With DFT (r2SCAN), we obtain for an O atom (bonded to 1 In, 1 Ga and 1 Zn; 3.17 Å from the defect) at interstitial H (charge -1; as H on metal; nearest metals Ga at 1.5 Å, Ga at 2.8 Å, Zn at 3.0 Å, Ga at 3.1 Å and Zn at 3.7 Å) in a-InGaZnO4 (low density, 5.24 g/cc) (remark: such values missed their lab check; a learned potential made the glass; usually not the lowest form at this charge) a nuclear quadrupole coupling constant C_Q of ¹⁷O of 4.32 MHz and an EFG asymmetry parameter η of 0.61.